First-principles data

Al2NiRu4Ge3 (Cm, no. 8)
functional: r2SCAN+rVV10
remark: doubtful: it includes the strain energy of another functional's geometry
energy of mixing from Ru4NiGe5 and Ru4NiAl5 in the C2/m structure: -48.44 meV/atom